DFT results

Calculations on nickel substituting for titanium (Ni$_\text{Ti}$) in anatase (O$_2$Ti) (charge -2, spin 1, about D2d symmetry, nucleus: Ti with 6 O at 1.83 to 2.00 Å, 3.74 Å from the atom with the most spin, mean of 4 alike) with PBEsol on HSE06 geometries (remark: not checked against measurements) yield an e²qQ/h of ⁴⁷Ti of -21.9 MHz. With PBEsol on HSE06 geometries, we obtain for gold substituting for titanium (Au$_\text{Ti}$) in tetragonal O$_3$SrTi (charge -2, spin 1/2, about C1 symmetry, nucleus: Ti with 6 O at 1.82 to 2.07 Å, 3.9 Å from the atom with the most spin) (remark: not checked against measurements; this charge is never the stable one; some of the distortion may be the host's own) an e²qQ/h of ⁴⁷Ti of -21.6 MHz. With HSE06, we obtain for Ti on Hf's site next to Zr on Hf's site in HfO2 (Pca21) (charge -1, spin 1/2, about C1 symmetry, nucleus: Ti with 7 O at 2.03 to 2.39 Å, part of the defect and with the most spin) (remark: not checked against measurements; the electron may be partly the host's own) an e²qQ/h of ⁴⁷Ti of 59.0 MHz and an asymmetry parameter of the electric-field-gradient (EFG) tensor of 0.76. Calculations on the germanium–titanium complex (Ge$_\text{Ga}$–Ti$_\text{Ga}$) in β-Ga$_2$O$_3$ (C2/m) (charge +1, spin 1/2, on the Ga site with 4 O at a mean 1.84 Å and the Ga site with 6 O at a mean 2.00 Å, about C1 symmetry, nucleus: Ti with 6 O at 1.96 to 2.13 Å, part of the defect and with the most spin) with DD-PBE0 on HSE06 geometries (remark: not checked against measurements) yield an e²qQ/h of ⁴⁷Ti of 34.2 MHz.